Simulation summary

Formula, Case, Theory, Remark, Result
Bi5 cluster on freestanding monolayer MoS2 with one in 16 top S atoms missing, "lowest-energy isomer identified, without surface reaction", r2SCAN+rVV10, this method missed its lab check; each separated part has a vacancy of its own, "energy gain per atom on clustering of isolated adatoms (positive if clustering is favorable) -0.61 eV; energy cost of splitting off one atom as an isolated adatom -0.41 eV; E_frag (3 + 2 atoms, fragments adsorbed) 1.60 eV"
3-atom Cu cluster on the bare m-WO3(001) surface, "lowest-energy isomer identified, without surface reaction", DFT-PBEsol, the same calculation in r2SCAN+rVV10 missed its lab check, energy gain per atom on clustering of isolated adatoms (positive if clustering is favorable) -0.44 eV; energy cost of splitting off one atom as an isolated adatom -0.47 eV; per-atom energy with the bulk metal as zero 0.98 eV; energy released per atom on forming the adsorbed cluster from free gas-phase atoms (positive if exothermic) 3.10 eV
NiAl(110)-supported Sn_3 cluster (bare support), "lowest-energy isomer identified, without surface reaction", r2SCAN+rVV10, this method missed its lab check, energy gain per atom on clustering of isolated adatoms (positive if clustering is favorable) 0.16 eV; energy cost of splitting off one atom as an isolated adatom 0.25 eV; energy released per atom on forming the adsorbed cluster from free gas-phase atoms (positive if exothermic) 4.03 eV
a 4-atom Zn cluster on monolayer h-BN, "lowest form found, unreacted with the surface", r2SCAN+rVV10, this method missed its lab check, "energy gain per atom on clustering of isolated adatoms (positive if clustering is favorable) 0.32 eV; energy cost of splitting off one atom as an isolated adatom 0.77 eV; per-atom energy with the bulk metal as zero 1.22 eV; energy released per atom on forming the adsorbed cluster from free gas-phase atoms (positive if exothermic) 0.47 eV; E_frag (2 + 2 atoms, fragments adsorbed) 1.10 eV"
cluster of 2 Sn atoms on a WS2 monolayer, "lowest-energy isomer identified, without surface reaction", HSE06+D3(BJ)//r2SCAN+rVV10, the same calculation in r2SCAN+rVV10 missed its lab check, energy gain per atom on clustering of isolated adatoms (positive if clustering is favorable) 0.85 eV; energy cost of splitting off one atom as an isolated adatom 1.69 eV; energy released per atom on forming the adsorbed cluster from free gas-phase atoms (positive if exothermic) 2.05 eV
2-atom Sn cluster on β-Si3N4(10-10) with 4.5 NH2 and 4.5 NH per nm², "lowest-energy isomer identified, without surface reaction", r2SCAN+rVV10, this method missed its lab check; may include a change of the surface itself, energy gain per atom on clustering of isolated adatoms (positive if clustering is favorable) 0.65 eV; energy cost of splitting off one atom as an isolated adatom 1.31 eV; energy released per atom on forming the adsorbed cluster from free gas-phase atoms (positive if exothermic) 2.09 eV
a 3-atom Pd cluster on monolayer MoSe2, "lowest form found, unreacted with the surface", DFT-PBEsol, the same calculation in r2SCAN+rVV10 missed its lab check, energy gain per atom on clustering of isolated adatoms (positive if clustering is favorable) 0.16 eV; energy cost of splitting off one atom as an isolated adatom 0.39 eV; per-atom energy with the bulk metal as zero 1.69 eV; energy released per atom on forming the adsorbed cluster from free gas-phase atoms (positive if exothermic) 2.75 eV
Re_3 on ML 1T-PtSe2, "lowest-energy isomer identified, without surface reaction", DFT-PBEsol, the same calculation in r2SCAN+rVV10 missed its lab check; rests on an intact structure that is metastable against reacting with the surface, energy gain per atom on clustering of isolated adatoms (positive if clustering is favorable) 1.88 eV; energy cost of splitting off one atom as an isolated adatom 3.69 eV; per-atom energy with the bulk metal as zero 3.89 eV; energy released per atom on forming the adsorbed cluster from free gas-phase atoms (positive if exothermic) 4.90 eV
MgO(100)-supported Bi_5 cluster (bare support), "lowest-energy isomer identified, without surface reaction", DFT-PBEsol, the same calculation in r2SCAN+rVV10 missed its lab check, "energy gain per atom on clustering of isolated adatoms (positive if clustering is favorable) 1.82 eV; energy cost of splitting off one atom as an isolated adatom 1.23 eV; energy released per atom on forming the adsorbed cluster from free gas-phase atoms (positive if exothermic) 2.36 eV; E_frag (3 + 2 atoms, fragments adsorbed) 1.89 eV"
"ZnO(10-10)-supported Ta_2 (clean surface, wurtzite phase)", "putative global minimum, including any reaction with the surface", rev-vdW-DF2, "the same calculation in r2SCAN+rVV10 missed its lab check; may include a change of the surface itself; it reacts with the surface, and a lower structure may well be missing", energy gain per atom on clustering of isolated adatoms (positive if clustering is favorable) -0.11 eV
RuO2(110)-supported Fe_2 cluster (bare support), "lowest-energy isomer identified, without surface reaction", RPBE, the same calculation in r2SCAN+rVV10 missed its lab check; the slab's magnetism may be an artefact, energy gain per atom on clustering of isolated adatoms (positive if clustering is favorable) -0.05 eV; energy cost of splitting off one atom as an isolated adatom -0.10 eV; per-atom energy with the bulk metal as zero 0.98 eV; energy released per atom on forming the adsorbed cluster from free gas-phase atoms (positive if exothermic) 3.29 eV
a 4-atom Mg cluster on α-cristobalite SiO2(101) with 4.9 F per nm², "lowest form found, unreacted with the surface", r2SCAN+rVV10, this method missed its lab check, "energy gain per atom on clustering of isolated adatoms (positive if clustering is favorable) 0.38 eV; energy cost of splitting off one atom as an isolated adatom 1.00 eV; per-atom energy with the bulk metal as zero 1.30 eV; energy released per atom on forming the adsorbed cluster from free gas-phase atoms (positive if exothermic) 0.51 eV; E_frag (2 + 2 atoms, fragments adsorbed) 1.29 eV"